Calculations on gaseous TiCl3(OPh) (name: trichloro(phenoxo)titanium) with binary-encounter-Bethe (BEB) theory on G0W0 levels//ωB97X-D3(BJ) (remark: not checked against measurements) yield a total electron-impact ionization cross section at 70 eV of 28.3 Å², a total electron-impact ionization cross section at 100 eV of 27.5 Å², a total electron-impact ionization cross section at 200 eV of 21.8 Å², a total electron-impact ionization cross section at 500 eV of 12.8 Å² and a total electron-impact ionization cross section at 1000 eV of 7.75 Å².